At the r2SCAN level, TaMnCoIr in Pmmm shows an unscreened Drude plasma energy of 4.42 eV, a minimum Drude plasma frequency over polarization directions of 3.72 eV, an energy of the lowest plasmon mode of 15.89 eV, a fraction of incident sunlight absorbed by an opaque specimen of 47 %, a VLT (10 nm film) of 21 % and a spectral width of the hyperbolic regime of 0.00 eV. At the r2SCAN level, rhombohedral intermetallic SrAgIn2 in No. 160 shows an unscreened Drude plasma energy of 4.86 eV, a minimum Drude plasma frequency over polarization directions of 3.97 eV, an energy of the lowest plasmon mode of 9.80 eV, a plasmonic quality factor −ε_1/ε_2 at 633 nm of 0.41, a fraction of incident sunlight absorbed by an opaque specimen of 41 % and a VLT (10 nm film) of 36 %. At the r2SCAN level, orthorhombic Au1 C1 Ge1 Sc4 in No. 63 shows an unscreened Drude plasma energy of 2.21 eV, a minimum Drude plasma frequency over polarization directions of 1.42 eV, an energy of the lowest plasmon mode of 13.96 eV, a fraction of incident sunlight absorbed by an opaque specimen of 53 %, a VLT (10 nm film) of 24 % and a spectral width of the hyperbolic regime of 0.00 eV. According to r2SCAN, cubic intermetallic YMgAuGa in No. 216 has an unscreened Drude plasma energy of 5.93 eV, an energy of the lowest plasmon mode of 12.76 eV, a plasmonic quality factor −ε_1/ε_2 at 633 nm of 0.04, a fraction of incident sunlight absorbed by an opaque specimen of 36 %, a VLT (10 nm film) of 20 % and an absorptive part ε_2 of the interband dielectric function averaged from 800 to 2500 nm of 26.